Simulation summary

With DFT (PBE), we obtain for the (10-10) facet of ordered HgS0.5Se0.5 (P6_3mc) (3.8 Å slab) an E_surf of 0.11 J/m².
With r²SCAN+rVV10, we obtain for the (110) facet of rutile hafnium oxide (13.8 Å slab) an E_surf of 1.37 J/m².
With DFT-LDA, we obtain for the (010) facet of Sc2InY2N5 (Immm) (7.0 Å slab) (remark: doubtful: it includes the strain energy of another functional's geometry) an E_surf of 1.30 J/m².
With DFT (PBE), we obtain for the (110) surface of Pb2OFCl (Cmme) (8.0 Å film) an E_surf of 0.33 J/m².
With DFT (PBE), we obtain for the (001) facet of rock-salt tantalum carbide (11.2 Å slab) an E_surf of 1.57 J/m². In the lab, TaC (phase not stated) shows a mean surface energy of 1.29 J/m² (1373 K).
With PET-MAD-S 1.6 (machine-learned potential), we obtain for the (11-20) facet of wurtzite mercury selenide (8.7 Å slab) an E_surf of 0.18 J/m².
Calculations on the (11-20) facet of ordered In0.75Al0.25N (P3m1) (3.4 Å slab) with DFT (PBE) (remark: doubtful: it includes the strain energy of another functional's geometry) yield an E_surf of 1.08 J/m².
Calculations on the (111) facet of sodium oxide (Fm-3m) (12.8 Å slab) with WC (remark: doubtful: it includes the strain energy of another functional's geometry) yield an E_surf of 0.36 J/m².
With PET-OMAD-S (machine-learned potential), we obtain for the (11-20) facet of ZrNbCN (P3m1) (4.7 Å slab) an E_surf of 2.97 J/m².
Calculations on the (0001) facet of α-zirconium (7.7 Å slab) with EAM (force field) yield an E_surf of 1.53 J/m². Measurements on Zr (α (hcp), P63/mmc) find a mean surface energy of 1.9 J/m².
With DFT (PBE), we obtain for the (11-20) surface of TaNbC2 (P-6m2) (6.2 Å film) an E_surf of 3.28 J/m².
With DFT-LDA, we obtain for the (010) facet of MnFe2Co2 (Imm2) (3.5 Å slab) (remark: doubtful: it includes the strain energy of another functional's geometry) an E_surf of 3.91 J/m².
With r²SCAN+rVV10, we obtain for the (100) facet of Zr2Au (I4/mmm) (6.6 Å slab) (remark: doubtful: it includes the strain energy of another functional's geometry) an E_surf of 2.03 J/m².
With DFT (PBE), we obtain for the (100) facet of In2Al2S5O (C2) (13.6 Å slab) (remark: doubtful: it includes the strain energy of another functional's geometry) an E_surf of 0.44 J/m².
Calculations on the (11-20) surface of NaBiS2 (R-3m) (8.0 Å film) with revPBE+D3(BJ) (remark: doubtful: it includes the strain energy of another functional's geometry) yield an E_surf of 0.78 J/m².
Calculations on the (10-10) facet of hexagonal zinc telluride (P6_3mc) (11.3 Å slab) with PET-OMAD-S (machine-learned potential) yield an E_surf of 0.28 J/m². When ZnTe (F-43m) is measured, the surface energy is 0.56 J/m² ((110) face, fracture energy, fracture experiments).
With PET-MAD-S 1.6 (machine-learned potential), we obtain for the (11-20) facet of ordered Mg0.5Cd0.5Se (R3m) (6.5 Å slab) an E_surf of 0.49 J/m².
With DFT (PBE), we obtain for the (100) facet of ordered CoGe0.5Si0.5 (P2_1) (13.5 Å slab) (remark: doubtful: it includes the strain energy of another functional's geometry) an E_surf of 1.41 J/m².
With PET-OMat-S (machine-learned potential), we obtain for the (111) facet of L12 Cu3Pt (8.5 Å slab) an E_surf of 1.47 J/m².
Calculations on the (11-20) surface of CdHgS2 (R3m) (6.3 Å film) with SevenNet-0 (machine-learned potential) yield an E_surf of 0.27 J/m².
Calculations on the (100) facet of PdNiSi2 (P2_1) (9.0 Å slab) with PET-OMat-S (machine-learned potential) yield an E_surf of 0.81 J/m².
With DFT (PBEsol), we obtain for the (110) facet of PtNi2 (I4/mmm) (5.6 Å slab) an E_surf of 2.45 J/m².
With DFT (PBE), we obtain for the (010) facet of IrPd2NiGe2 (P2_1/m) (7.5 Å slab) an E_surf of 1.43 J/m².
Calculations on the (001) facet of silver carbonate (P2_1/m) (14.8 Å slab) with r2SCAN meta-GGA yield an E_surf of 0.52 J/m².